Crystal & Case & Theory & Remark & Result \\
\hline
aqueous conversion of [Fe(C2H6O7P2)(H2O)5]⁺ (octahedral, sextet, ligand bound by 1 phosphoryl O, protonated at alcohol O and phosphoryl O ×2) to [Fe(C2H6O7P2)(H2O)4]⁺ (octahedral, sextet, ligand bound by 2 phosphoryl O, protonated at alcohol O and phosphoryl O ×2) & balanced by liquid water; ligand, in any protonation state: 1-hydroxyethane-1,1-diphosphonate & ωB97M-V/SMD//B3LYP-D4 with 12 explicit outer waters and a learned potential's vibrations & not checked against measurements; unsure by about 10 kJ/mol & standard Gibbs energy change at 25 °C 16.0 kJ/mol \\
clean W(110) & reaction HfCl4 → HfCl3* + Cl* at a full inhibitor layer of diethyl disulfide (bound by Et2S2 → 2 C2H5S*; 2.7 per nm²), 1.48 nm² cell, gas at 10 Pa & transition-state theory on rev-vdW-DF2//r2SCAN+rVV10 & not checked against measurements; from a constrained structure, not a true saddle; the inhibitors move aside, over an unknown barrier; the product can fall back, so it assumes a further step that takes 1 s; the top may be a constrained point on the way into the layer; with estimated vibrations & log10 of the net rate per site in s⁻¹, ignoring competing reactions (150 °C) -10.3; log10 of the net rate per site in s⁻¹, ignoring competing reactions (250 °C) -11.0; log10 of the net rate per site in s⁻¹, ignoring competing reactions (350 °C) -11.5 \\
w-AlN with 6.25% Zr and 2.08% compensating vacancies on the cation sublattice & (0001) film at -1% biaxial strain, one quasi-random Al44Zr3N48 cell & r²SCAN & not checked against measurements & longitudinal sound speed along c at open circuit 10.37 km/s \\
amorphous phase of AlN & one N2 molecule, at one cell's lowest site, centred 2.49 Å from the nearest atom of the undisturbed glass, closest contact N to Al 2.07 Å & r2SCAN+rVV10 & not checked against measurements; a learned potential made the glass; for the intact gas, which may also react with the glass; the gas is partly an ion, which semilocal DFT favours & solution energy (from the free gas, negative if bound) 1.45 eV; zero-point correction to the solution energy 0.07 eV \\
InGaZnO₄ (amorphous) & Ga atom (bonded to 4 O; 3.27 Å from the defect) at an O vacancy (charge 0; the missing O was bonded to 1 Ga and 2 Zn; nearest metals Zn at 1.6 Å, Ga at 1.7 Å, Zn at 1.8 Å, Zn at 2.7 Å and Zn at 3.3 Å) & r²SCAN & not checked against measurements; a learned potential made the glass; with the core hole its sign may differ & initial-state Ga 1s binding-energy shift (relative to its element's mean in the defect-free film) -0.10 eV; initial-state Ga 1s binding-energy shift (relative to the same atom without the defect) 0.07 eV \\
gaseous WF3(NH2) & name: amidotrifluorotungsten & binary-encounter-Bethe (BEB) theory on Hartree-Fock orbitals with an ωB97M-V threshold & not checked against measurements; Hartree-Fock's electronic state may differ from DFT's & electron-impact ionization rate coefficient (Maxwellian electrons, kT = 2 eV) 2.1e-16 m³/s; electron-impact ionization rate coefficient (Maxwellian electrons, kT = 3 eV) 1.5e-15 m³/s; electron-impact ionization rate coefficient (Maxwellian electrons, kT = 5 eV) 9.1e-15 m³/s; electron-impact ionization rate coefficient (Maxwellian electrons, kT = 10 eV) 5e-14 m³/s \\
amorphous 3:1:1 indium-gallium-zinc oxide & O atom (bonded to 2 In and 2 Zn; 3.83 Å from the defect) at interstitial H (charge -1; as H on metal; nearest metals Ga at 1.7 Å, In at 1.8 Å, Zn at 2.7 Å, In at 3.2 Å and In at 3.3 Å) & LAK on r2SCAN geometries & such values missed their lab check; a learned potential made the glass; usually not the lowest form at this charge & quadrupole coupling C_Q of ¹⁷O 3.98 MHz \\
monoclinic (P21/c) ZrO2 with Ge on 6.25% of the cation sites and uncompensated vacancies on 1.56% of the O sites & stress-free, one quasi-random Zr30Ge2O63 cell & r2SCAN+rVV10 & - & effective coordination number of Ge 4.3; mean bond length of Ge 1.942 Å; effective coordination number of Zr 6.6; mean bond length of Zr 2.134 Å; effective coordination number of O 3.3; mean bond length of O 2.123 Å \\
gas-phase DEA channel C₂H₅I + e⁻ → CH₂I + CH₃⁻ & parent molecule: iodoethane & B2GP-PLYP-D3(BJ)//ωB97X-D3(BJ) & not checked against measurements & thermochemical threshold energy at 0 K 3.78 eV \\
the gas-phase dissociative electron attachment e⁻ + Ni(NMe2) → Ni⁻ + NMe2 & - & CCSD(T)//ωB97X-D3(BJ) & not checked against measurements; spin-contaminated & thermochemical threshold energy at 0 K 1.26 eV \\
clean Si(001)-(2×1) surface with rebonded SB step edges & reaction SiHCl3(g) → SiCl3* + H* (dissociative adsorption) at the two atoms of the upper terrace's last dimer (bare Si and bare Si), 4.73 nm² cell & HSE06-D3(BJ)//r2SCAN+rVV10 & not checked against measurements; the steps were kept buckled, though a level form with spins is lower in some methods & adsorption energy before reaction (negative if bound) -0.62 eV; reaction energy (from the separated reactants to the product) -2.53 eV \\
gas-phase ion-pair formation e⁻ + Si(NMe2)2(OiPr) → Si(NMe2)(OiPr)⁺ + NMe2⁻ + e⁻ & - & B2GP-PLYP-D3(BJ)//ωB97X-D3(BJ) & not checked against measurements & thermochemical threshold energy at 0 K 9.19 eV \\